According to LDA+SOC, an atomically thin sheet of NbS₂ in P6₃/mmc, no. 194 (layer number N = 1) has a work function of 6.30 eV.

At the MACE-MPA-0 (machine-learned potential) level, arsenic-site silicon (Si(As)) in ordered GaP₀.₇₅As₀.₂₅ in R3̄m, no. 166 (substituted fraction x = 1/4) shows a substitution energy of 0.51 eV.

At the DFT (LDA) level, an atomically thin sheet of AuBr in P4₂/ncm, no. 138 (3 layers thick) shows an electron affinity of 3.78 eV.

At the DFT-r2SCAN level, a neutral silicon vacancy (V(Si)) in ordered PtGe₀.₅Si₀.₅ in Pmma, no. 51 (32 atoms per supercell) shows a density of states within about 0.4 eV of the Fermi level of 0.183 states/eV per atom.

According to DFT-PBEsol, a neutral Mg-on-Zn antisite (site 5 of 5) in MgZn5O6 in P3m1 (36-atom cell, from the pure elements) has a formation energy of -2.46 eV.

According to DFT-PBEsol, the (11-20) surface of CdZnSSe in R3m (8.0 Å film) has a surface energy of 0.28 J/m².

According to DFT (LDA), a neutral niobium vacancy (V(Nb)) in Al₆WNb in P4/mmm, no. 123 (32 atoms per supercell) has a density of states within about 0.4 eV of the Fermi level of 0.420 states/eV per atom.

At the HSE06@PBE level, ordered K₀.₅Rb₀.₅YCdAs₂ in Cm, no. 8 shows a calculated band gap of 1.38 eV.

At the HSE06+D3(BJ)-ATM level, Ge substituting for Al in LaYAl2O6 in R32 (1 in 8) (remark: doubtful) shows a net spin moment of the cell of 0.250 μB and a largest spin moment on one atom of 0.015 μB.

At the DFT-PBE level, Bi2Sb2Se3Te3 in Cm shows a volume of 33.2 Å³ per atom.

At the DFT (LDA) level, ordered Ga₁.₅Al₀.₅NAs in Cmm2, no. 35 (remark: doubtful) shows a density of states within about 0.4 eV of the Fermi level of 0.128 states/eV per atom.

According to DFT-r2SCAN, RhSn in P213 has a formation energy of -0.45 eV per atom.